DFT results

Task: estimate the r2SCAN+rVV10 result for Ba2SeF2 (space group I4/mmm, No. 139) (300 K).
Answer: frequency at 50% cumulative lattice thermal conductivity for 100 nm grains 71 1/cm and frequency at 90% cumulative lattice thermal conductivity for 100 nm grains 239 1/cm